Simulation summary

## tetragonal RbCs2F3 in I4/mmm, ε_biax = +2.4% in the (110) plane, all other strains zero
PBE results
energy relative to the unstrained cell: 4.457 meV/atom
mean in-plane stress, positive in tension: 1.010 GPa